HSE06 on r2SCAN geometries gives an O atom (bonded to 2 In and 1 Zn; to 3 In and 1 Zn without the defect; 1.81 Å from the defect) at interstitial H (charge -1; as a hydroxyl; nearest metals In at 2.5 Å, Zn at 2.5 Å, In at 2.9 Å, Zn at 3.0 Å and In at 3.2 Å) in a-In–Ga–Zn–O with cation ratio In:Ga:Zn = 2:2:1 (remark: such values missed their lab check; a learned potential made the glass; metals trap two of the electrons, and in HSE06 such forms are almost never as stable as charge +1; includes a lasting rearrangement of the glass) a ¹⁷O quadrupolar coupling constant C_Q of -3.62 MHz.
LAK on r2SCAN geometries predicts that an O atom (bonded to 2 In, 1 Ga and 1 Zn at 1.90 to 2.23 Å) in amorphous InGaZnO₄ cooled from the melt at 270 K/ps (non-defective cell, melt-quench realization 1) (remark: such values missed their lab check; a learned potential made the glass) has a ¹⁷O quadrupolar coupling constant C_Q of 2.08 MHz.
LAK on r2SCAN geometries predicts that an O atom (bonded to 4 In; 2.95 Å from the defect) at an O vacancy holding one H (charge -1; as H on metal; the missing O was bonded to 2 In and 2 Zn; nearest metals In at 1.7 Å, Zn at 1.9 Å, Zn at 2.0 Å, Zn at 2.6 Å and Zn at 3.3 Å) in a-In–Ga–Zn–O with cation ratio In:Ga:Zn = 1:1:2 (remark: such values missed their lab check; a learned potential made the glass; it may ionize in a larger cell; metals trap two of the electrons, and in HSE06 such forms are almost never as stable as charge +1; includes a lasting rearrangement of the glass; the sign means little, as η is near 1) has a ¹⁷O quadrupolar coupling constant C_Q of -1.52 MHz.
DFT (r2SCAN) gives an O atom (bonded to 4 Zn; to 1 In and 3 Zn without the defect; 2.98 Å from the defect) at an O vacancy holding one H (charge +1; as H on metal; the missing O was bonded to 1 In and 3 Zn; nearest metals In at 1.9 Å, Zn at 2.0 Å, Zn at 2.0 Å, Zn at 2.3 Å and Zn at 3.4 Å) in amorphous In-Zn mixed oxide with a molar In-to-Zn ratio of 1:3 (remark: such values missed their lab check; a learned potential made the glass; includes a lasting rearrangement of the glass) a ¹⁷O quadrupolar coupling constant C_Q of -2.88 MHz and an EFG tensor asymmetry of 0.64.
HSE06 on r2SCAN geometries gives an O atom (bonded to 2 Ga and 1 Zn at 1.85 to 1.99 Å) in amorphous In-Ga-Zn oxide (In:Ga:Zn = 2:1:2) (defect-free, quenched sample 3) (remark: such values missed their lab check; a learned potential made the glass) a ¹⁷O quadrupolar coupling constant C_Q of 3.91 MHz.
DFT (r2SCAN) predicts that an O atom (bonded to 2 In and 1 Ga at 1.85 to 2.10 Å) in amorphous In-Ga mixed oxide with a molar In-to-Ga ratio of 2:1 (non-defective cell, melt-quench realization 1) (remark: such values missed their lab check; a learned potential made the glass) has a ¹⁷O quadrupolar coupling constant C_Q of 5.43 MHz and an EFG tensor asymmetry of 0.27.
DFT (r2SCAN) gives an O atom (bonded to 3 In and 1 Zn; 3.46 Å from the defect) at an O vacancy holding one H (charge -1; as H on metal; the missing O was bonded to 2 In, 1 Ga and 1 Zn; nearest metals Zn at 1.8 Å, In at 1.8 Å, Zn at 2.5 Å, In at 2.7 Å and In at 3.5 Å) in a-In–Ga–Zn–O with cation ratio In:Ga:Zn = 4:1:1 (remark: such values missed their lab check; a learned potential made the glass; it may ionize in a larger cell; metals trap two of the electrons, and in HSE06 such forms are almost never as stable as charge +1) a ¹⁷O quadrupolar coupling constant C_Q of 2.43 MHz and an EFG tensor asymmetry of 0.67.
HSE06 on r2SCAN geometries gives an O atom (bonded to 1 In and 3 Zn; 3.33 Å from the defect) at an O vacancy (charge 0; the missing O was bonded to 4 Zn; nearest metals Zn at 1.6 Å, Zn at 1.7 Å, Zn at 1.8 Å, Zn at 1.9 Å and Zn at 2.7 Å) in a-In–Ga–Zn–O with cation ratio In:Ga:Zn = 1:3:6 (remark: such values missed their lab check; a learned potential made the glass) a ¹⁷O quadrupolar coupling constant C_Q of -4.20 MHz.